Calculated properties

cubic Cd4TeSe3 [P-43m, #215] | OFR2 | ΔH_mix relative to CdTe (F-43m) and CdSe (F-43m) 11.07 meV per atom
tetragonal Fr2MnI2Cl4 [I4/mmm, #139] | HSE06 | volume per atom 36 Å³/atom
trigonal HgZn3S2Se2 [P3m1, #156] | Stillinger-Weber (force field) (remark: without LO-TO splitting) | ω_max(Γ) 450 cm-1
monoclinic SrRu2S4O2 [C2, #5] | PBEsol | formation energy -0.8 eV/atom
hexagonal ZnMoN2 [P6_3/mmc, #194], (0001) plane strained biaxially by -0.5% | LDA | elastic strain energy 1.030 meV per atom | half-trace of the in-plane stress tensor (compression negative) -3.495 GPa
monoclinic Cd2Si2Bi3Sb [C2, #5] | r2SCAN (remark: without LO-TO splitting) | ω_max(Γ) 307 cm-1
tetragonal PbGe7 [I-42m, #121] | WC (remark: doubtful: it includes the strain energy of another functional's geometry) | formation energy 0.1 eV/atom
1T-HfS2 | v2-sregTM | theoretical minimum direct band gap 2.015 eV